Simulation summary

formula; symmetry; functional; remark; e15 coefficient [C/m²]; e24 coefficient [C/m²]; e31 coefficient [C/m²]; e32 coefficient [C/m²]; e33 coefficient [C/m²]
Al4GeS7; Pmn2_1, No. 31; DFT (r2SCAN); signs depend on the cell's orientation; 0.31; 0.22; -0.04; 0.12; 0.47